Simulation summary

Q: What does r²SCAN+rVV10 give for CH4/Si(100)-(2×1) with OH and H on opposite ends of each dimer and every OH on the same side of the row (coverage 0.85 per nm², intact)?
A: The shortest nonbonded distance from adsorbate C to surface H is 2.45 Å and the largest change in C-H bond length on adsorption is 0.002 Å.